DFT results

Crystal	Case	Functional	Remark	Electron barrier (interface that the polarization points away from) [eV]	Electron barrier (interface that the polarization points toward) [eV]	Hole barrier (interface that the polarization points away from) [eV]	Hole barrier (interface that the polarization points toward) [eV]
TiN/o-Hf0.5Zr0.5O2/TiN stack in short circuit ((001)-oriented Pca2_1 film, N-terminated (111) electrodes)	ordered-alloy film of 8 cation layers, rocksalt TiN strained to the film lattice, monodomain with sharp interfaces, P relative to cubic fluorite, 1/2 O added per outermost cation at the top interface, P directed away from the top electrode	r2SCAN+rVV10	the same calculation in HSE06 missed its lab check; an electrode reconstructed	3.20	4.42	1.45	0.23